Computed values

formula & space group & system & theory & mean outward shift of the defect site's first shell of neighbours [Å] & largest shift of a host atom [Å] \\
\hline
RhPt$_{12}$In$_3$ & P4/mmm & neutral rhodium-on-indium antisite defect (site 2 of 2), 32-atom cell & r2SCAN & -0.031 & 0.096 \\
V$_5$Ga$_2$Si & Fmmm & neutral silicon-site vacancy, 32-atom cell & r2SCAN & 0.002 & 0.078 \\
La$_5$PSb$_4$ & I4/mmm & neutral antimony-site vacancy (site 2 of 2), 30-atom cell & r2SCAN & 0.056 & 0.142 \\
LaPtNi$_2$ & C2/m & neutral lanthanum-site vacancy (20-fold site), 36-atom cell & r2SCAN & -0.125 & 1.570 \\
MoBiF$_6$ & R-3 & neutral molybdenum-on-bismuth antisite defect, 32-atom cell & r2SCAN & -0.186 & 0.284 \\
ScVF$_6$ & Fm-3m & neutral vanadium-on-scandium antisite defect, 32-atom cell & r2SCAN & -0.014 & 0.014 \\
Pt$_4$SSe$_4$Te$_3$ & Cm & neutral platinum-site vacancy (next to 5 Se and 1 Te), 24-atom cell & r²SCAN+rVV10 & 0.002 & 0.476 \\
Ni$_5$AgIn$_9$ & P31m & neutral indium-on-nickel antisite defect (next to 8 In and 3 Ni), 30-atom cell & r2SCAN & 0.104 & 0.255 \\
NbMo3C2N2 & P-6m2 & neutral C-on-N antisite, 32-atom cell & r2SCAN & -0.008 & 0.021 \\
InCr$_3$VTe$_8$ & R3m & neutral chromium-on-tellurium antisite defect (next to 2 Cr and 1 V), 26-atom cell & r2SCAN & 0.194 & 0.297 \\
Cd$_3$HgZn$_2$Te$_6$ & P3m1 & neutral mercury-on-tellurium antisite defect (site 4 of 6), 36-atom cell & PBEsol & 0.020 & 0.231 \\
Mn2Cr3AlSe8 & R-3m & neutral Al-on-Cr antisite, 28-atom cell & r2SCAN & 0.002 & 0.012 \\
Cd$_3$Hg$_2$Te$_5$ & Cm & neutral tellurium-site vacancy (next to 3 Cd and 1 Hg), 30-atom cell & HSE06 & -0.166 & 2.274 \\
GeBrAt & P3m1 & neutral astatine-site vacancy, 27-atom cell & r²SCAN+rVV10 & -0.207 & 0.370 \\
β-LiSn & I41/amd & neutral Sn vacancy (site 1 of 2), 24-atom cell & r2SCAN & -0.055 & 0.260 \\
Sr$_2$Au$_4$InGa$_3$ & P-4m2 & neutral gallium-site vacancy (4-fold site), 30-atom cell & r2SCAN & 0.184 & 0.209 \\